DFT-PBEsol run on AlRh2W in No. 139 (remark: doubtful) finished: bulk resistivity at room temperature = 67.6 μΩ-cm
DFT-PBEsol run on NbPt in No. 51 finished: bulk resistivity at room temperature = 14.9 μΩ-cm
DFT-PBEsol run on HfPSiZr in No. 160 finished: bulk resistivity at room temperature = 61.5 μΩ-cm
DFT (r2SCAN) run on LaPtSi2 in No. 166 finished: bulk resistivity at room temperature = 23.5 μΩ-cm
DFT-PBEsol run on MoSnW6 in No. 200 finished: bulk resistivity at room temperature = 36.1 μΩ-cm
DFT (r2SCAN) run on SrCuIrGe2 in I-4m2 finished: bulk resistivity at room temperature = 26.0 μΩ-cm
DFT-PBEsol run on CHf2NNb2 in No. 65, fixed Hf2Zr2CN cell finished: bulk resistivity at room temperature = 45.3 μΩ-cm
DFT-PBEsol run on SSc2 in No. 164, fixed Sc2Se cell finished: bulk resistivity at room temperature = 58.1 μΩ-cm
DFT-PBEsol run on AgCuSn in No. 129 finished: bulk resistivity at room temperature = 7.8 μΩ-cm
DFT-PBEsol run on TaGe2 in P4/nmm finished: bulk resistivity at room temperature = 24.7 μΩ-cm [experiment: TaGe2 (CrSi2 type, P6222): resistivity 35 μΩ cm (298 K)]
DFT (r2SCAN) run on Ti3Ta3Al2C4 in P3m1 finished: bulk resistivity at room temperature = 34.3 μΩ-cm
DFT (r2SCAN) run on CaPRu2Si in No. 107 finished: bulk resistivity at room temperature = 26.9 μΩ-cm
DFT-PBEsol run on RhRu2 in No. 15, fixed Ru2Ni cell finished: bulk resistivity at room temperature = 7.3 μΩ-cm
DFT (r2SCAN) run on WTiSiGe in Pmm2 finished: bulk resistivity at room temperature = 29.9 μΩ-cm
DFT-PBEsol run on Al2Mo5Ru in No. 115 finished: bulk resistivity at room temperature = 19.8 μΩ-cm
DFT (r2SCAN) run on SiSrZn in No. 109 finished: bulk resistivity at room temperature = 74.1 μΩ-cm